DFT results

r²SCAN on HSE06 geometries gives Mn on Si's site in β-Si3N4 (P63/m) (charge -1, spin 2, about Cs symmetry, nucleus: Mn with 4 N at 1.85 to 1.93 Å, part of the defect and with the most spin) (remark: transition-metal guests' couplings missed their lab check; the orbital term is left out, and may be large) an isotropic hyperfine constant a of ⁵⁵Mn of -80.0 MHz and an axial hyperfine constant b(⁵⁵Mn) (A∥ = A_iso + 2b) of -28.8 MHz.

r²SCAN predicts that near-interface V_O, SiO2 on Si-strained Si0.75Ge0.25(001) (2.0 Å into the amorphous SiO2 from interface 1, total charge 0, reaction: Si-Si + H2O → Si-OH + H-Si) (remark: one path at one site in one model; only H's modes are counted, with one too many at the saddle; not checked against measurements) has a zero-point energy of the transition state minus that of the reactant state, with hydrogen of -0.148 eV, a ZPE correction to the forward barrier (D) of -0.105 eV, a ZPE correction to the reverse activation energy (H) of -0.049 eV, a zero-point vibrational energy correction to the reverse activation barrier, deuterium isotope of -0.035 eV, a zero-point vibrational energy (ZPVE) correction to the energy of reaction, with H of -0.099 eV and a zero-point energy correction to the reaction energy, with deuterium of -0.070 eV.

r²SCAN + Boltzmann transport with a constant relaxation time gives Ir3Sn7 (Im-3m) (r2SCAN structure) (remark: this method missed its lab check on Hall coefficients for a constant mean free path) an ordinary Hall effect (OHE) coefficient at 295 K (weak field, negative for electrons) of 161 ×10⁻¹⁰ m³/C.

HSE06-D3(BJ)//r²SCAN+rVV10 predicts that the reaction NH3(g) → NH2* + H* (dissociative adsorption) at the two atoms of one dimer (bare Ge and bare Ge) on Si(001)-(2×1):H surface, apart from the reacting sites (surface cell area 2.36 nm²) (remark: r2SCAN+rVV10 missed its lab check on barriers) has an activation barrier from the adsorbed state of 1.31 eV, a transition state energy with respect to the isolated reactants of 0.15 eV and a barrier for the reverse reaction of 1.34 eV.

r²SCAN gives the N_C-P_C complex in 4H-silicon carbide (P63mc) (4H polytype, charge state 0, at the C site with 4 Si neighbors at 1.89 Å and the C site with 4 Si neighbors at 1.88–1.90 Å) (remark: such values missed their lab check; the frozen core may make Si's shifts 10 to 20% too large) an initial-state Si 2p BE shift vs. pristine bulk (one atom, 1.5 Å from defect center) of -0.08 eV, an initial-state E_B(defective) − E_B(pristine) for Si 2p, averaged over 2 atoms 2.4 Å from the defect center of 0.48 eV, an initial-state E_B(defective) − E_B(pristine) for Si 2p, averaged over 2 atoms 2.6 Å from the defect center of 0.07 eV, an initial-state Si 2p BE shift vs. pristine bulk (one atom, 3.1 Å from defect center) of 0.20 eV, an initial-state Si 2p BE shift vs. pristine bulk (one atom, 3.6 Å from defect center) of 0.08 eV and an initial-state Si 2p BE shift vs. pristine bulk (one atom, 4.4 Å from defect center) of 0.00 eV.

HSE06 ΔSCF on r²SCAN+rVV10 geometries gives non-crystalline Ta2O5 carrying 4.7 OH per nm² of surface (remark: its lab check passed, but had no case like this; one small patch, and a learned potential made the glass; the surface is metastable, as it has a lower form) an O 1s binding energy (interior line, about 6 Å deep, referenced to the vacuum level, calibrated to one measured line) of 535.32 eV.

scalar-relativistic r²SCAN predicts that the isolated neutral Ti–Re diatomic system (lowest-lying state found, central collision (b = 0), energy in the centre-of-mass frame) (remark: not checked against measurements; r2SCAN's free Ti atom has a configuration that isn't the lowest in CCSD(T); lacks spin-orbit coupling, which matters here) has a classical turning point at 1 eV of 1.568 Å, a classical turning point at 3 eV of 1.514 Å, a classical turning point at 10 eV of 1.404 Å, a classical turning point at 30 eV of 1.252 Å and a classical turning point at 100 eV of 1.042 Å.

LAK on r²SCAN geometries gives an O atom (bonded to 2 In and 1 Ga; 1.83 Å from the defect) at interstitial H (charge +1; as a hydroxyl; nearest metals In at 2.6 Å, In at 2.6 Å, In at 2.7 Å, Ga at 2.8 Å and In at 3.0 Å) in a-In–Ga–Zn–O with cation ratio In:Ga:Zn = 4:2:3 (remark: such values missed their lab check; a learned potential made the glass) a ¹⁷O C_Q of 4.14 MHz.

PBEsol predicts that polar orthorhombic (Pca21) ZrO2 with Sr on 3.12% of the cation sites and compensating vacancies on 1.56% of the O sites ((001) film at -3% biaxial strain, one quasi-random Zr31SrO63 cell, uniform polarization reversal with the polar and spacer layers swapping roles) (remark: the same calculation in r2SCAN+rVV10 missed its lab check; real films switch at far lower fields) has an E_c,int from the path's maximum slope, forward direction of 9.0 MV/cm and an intrinsic coercive field from the maximum slope of the switching path, backward of 7.1 MV/cm.

DD-PBE0 gives substitutional Cl on the O site in amorphous In-Zn-O (In:Zn = 1:3) (O site, first-shell Zn at 1.92, 1.96, 1.99 and 2.02 Å in the undefected cell) (remark: a learned potential made the glass; not checked against measurements; one site in one model; includes a lasting rearrangement of the glass) a reaction energy for filling the oxygen vacancy with ½Cl2 (charge state 0 → +1, Fermi level at the CBM, negative if favorable) of -2.41 eV and a reaction energy for filling the oxygen vacancy with ½Cl2 (charge state +2 → +1, Fermi level at the CBM, negative if favorable) of -2.30 eV.

r²SCAN gives a Zn atom (with a share of the trapped electrons; neighbours O at 2.13, 2.15, 2.17 and 2.18 Å; nearest metal In at 2.64 Å; 2.59 Å from the defect) at interstitial H (charge -1; as a hydroxyl; nearest metals Ga at 2.5 Å, Ga at 2.6 Å, Zn at 2.6 Å, Ga at 2.8 Å and Zn at 2.9 Å) in a-InGaZnO4 obtained at a quenching rate of 270 K ps⁻¹ (remark: a learned potential made the glass; it may ionize in a larger cell; metals trap two of the electrons, and in HSE06 such forms are almost never as stable as charge +1) an increase in s-electron count within the atomic sphere relative to the same atom without the defect of 0.06.

binary-encounter-Bethe (BEB) theory on Hartree-Fock orbitals with an ωB97M-V threshold gives gaseous Ge(OMe) (name: methoxogermanium) (remark: not checked against measurements) a total electron ionization cross section at 8 eV of 0.316 Å², a total electron ionization cross section at 10 eV of 0.823 Å², a total electron ionization cross section at 12 eV of 1.27 Å², a total electron ionization cross section at 15 eV of 2.21 Å², a total electron ionization cross section at 20 eV of 3.83 Å² and a total electron ionization cross section at 30 eV of 6.13 Å².